First-principles data

crystal, symmetry, case, method, remark, result
ALD surface step H₂O* + F* → HF* + OH* on Ir(211) with 12.8 nm⁻² of preadsorbed F, -, surface cell area 1.09 nm², RPBE//rev-vdW-DF2, "the layer rearranges into a higher form than its reference, and a lower one may exist; it binds differently on the clean surface; the clean surface's value is doubtful; the top lies below the separated reactants or products", "transition-state energy relative to that on the clean surface, both referenced to the gas phase 0.66 eV"
molybdenum, Im3̄m, "complex of an interstitial H atom and a substitutional P_Mo defect, separated by 3.63 Å, 1 host atom adjacent to both, 4 Mo around H, 108-site supercell", DFT-r2SCAN, -, excess relaxation volume of the pair over the two separated defects combined 0.0 Å^3; largest displacement among the host lattice atoms 0.08 Å; partial charge on hydrogen from Bader analysis -0.52 e; minimum H-Mo distance 1.82 Å; partial charge on phosphorus from Bader analysis -1.01 e; minimum P-Mo distance 2.70 Å